DFT results

Q: What does r²SCAN+rVV10 give for aniline adsorbed on α-cristobalite SiO2(101) with 4.9 single silanols per nm² (associative (non-dissociative) adsorption at 0.61 nm⁻²)?
A: The shortest hydrogen bond (O-H···N, from the surface's H to the acceptor) is 1.89 Å.

Q: What does r²SCAN+rVV10 give for Sn(tBu)(NMe2)3 adsorbed on hydroxylated α-Al2O3(0001), with 15.3 bridging OH per nm² (coverage 0.73 per nm², intact)?
A: The shortest hydrogen bond (O-H···N, from the surface's H to the acceptor) is 2.08 Å, the largest change in Sn-N bond length on adsorption is 0.025 Å and the largest change in C-N bond length on adsorption is 0.013 Å.

Q: What does r²SCAN+rVV10 give for HfCp2Cl2 adsorbed on β-Si3N4(0001) with 6.0 F and 6.0 NH per nm² (coverage 0.67 per nm², intact)?
A: The shortest hydrogen bond (N-H···Cl, from the surface's H to the acceptor) is 2.57 Å, the largest change in Hf-Cl bond length on adsorption is 0.028 Å and the largest change in Hf-C bond length on adsorption is -0.018 Å.